First-principles data

β-disilver telluride(010) surface (P21/c), 4.4 Å film by r2SCAN+D4 (remark: doubtful: it includes the strain energy of another functional's geometry) => surface energy 0.45 J/m2
zinc-blende gallium mononitride(110) surface, 6.4 Å film by r²SCAN (remark: doubtful: it includes the strain energy of another functional's geometry) => surface energy 1.95 J/m2
Sr2ZrTiO6 (I4/m), (100) surface, 5.6 Å film by PBEsol => surface energy 0.99 J/m2
PdAg3(100) surface (I4/mmm), 6.2 Å film by LDA (remark: doubtful: it includes the strain energy of another functional's geometry) => surface energy 1.45 J/m2
Al2CS(11-20) surface (R3m), 8.6 Å film by r²SCAN (remark: doubtful: it includes the strain energy of another functional's geometry) => surface energy 1.32 J/m2
PdNiGe2(100) surface (Pmn21), 7.0 Å film by PBE (remark: doubtful: it includes the strain energy of another functional's geometry) => surface energy 1.32 J/m2
Ga3Al2P3As2(11-20) surface (R3m), 3.9 Å film by LDA => surface energy 0.77 J/m2
Al3P2As(010) surface (Imm2), 11.8 Å film by PBE (remark: doubtful: it includes the strain energy of another functional's geometry) => surface energy 0.93 J/m2
GaAlAsSb (R3m), (11-20) surface, 8.4 Å film by PBEsol => surface energy 0.57 J/m2
4H-Cu (P63/mmc), (0001) surface, 18.7 Å film by PBEsol (remark: doubtful: the k-mesh, or the interpolation on it, may be too coarse) => surface energy 1.63 J/m2 [observed: Cu (Fm-3m): mean surface energy = 1.725 J/m²]
C40 tantalum digermanide(0001) surface, 11.3 Å film by MACE-MPA-0 (machine-learned potential) => surface energy 1.47 J/m2
PtCu2(010) surface (P21/m), 4.0 Å film by r²SCAN => surface energy 1.97 J/m2
InGaAlP3(010) surface (Cm), 4.0 Å film by PBE => surface energy 0.56 J/m2
Sr2LaTaAs4(100) surface (C2/m), 14.3 Å film by PBE => surface energy 1.07 J/m2
RhWO2S2(010) surface (Cmmm), 16.0 Å film by PBEsol => surface energy 0.79 J/m2
Ga5P4As(010) surface (Cm), 7.8 Å film by PBEsol => surface energy 0.82 J/m2
HInO2(110) surface (Pmn21), 13.6 Å film by r²SCAN => surface energy 1.08 J/m2
ilmenite magnesium metastannate(0001) surface, 18.8 Å film by SevenNet-l3i5 (machine-learned potential) => surface energy 0.84 J/m2
orthorhombic copper germanium selenide(100) surface, 8.0 Å film by PET-OMAD-S (machine-learned potential) => surface energy 0.33 J/m2
NbMnGe4 (C2/m), (100) surface, 16.8 Å film by MACE-MPA-0 (machine-learned potential) => surface energy 0.78 J/m2
AlGaPAs(010) surface (Pmc21), 13.6 Å film by MS2 (remark: doubtful: it includes the strain energy of another functional's geometry) => surface energy 0.67 J/m2
MnFe2Ni9(0001) surface (P-3m1), 6.1 Å film by MACE-MPA-0 (machine-learned potential) => surface energy 2.38 J/m2
HfTa2C3(010) surface (Immm), 6.7 Å film by MACE-MPA-0 (machine-learned potential) => surface energy 2.01 J/m2
β-gallium sesquioxide(100) surface (C2/m), 12.1 Å film by PBEsol (remark: doubtful: it includes the strain energy of another functional's geometry) => surface energy 0.72 J/m2